Calculated properties

amorphous In-Zn oxide (In:Zn = 5:1), 12 Zn atoms, defect-free, quenched sample 5; LAK on r2SCAN geometries (remark: such values missed their lab check; a learned potential made the glass); mean size of the quadrupole coupling C_Q of ⁶⁷Zn (over all): 19.8 MHz; mean size of the quadrupole coupling C_Q of ⁶⁷Zn (over the 9 bonded to 4 O): 21.3 MHz; mean size of the quadrupole coupling C_Q of ⁶⁷Zn (over the 3 bonded to 5 O): 15.4 MHz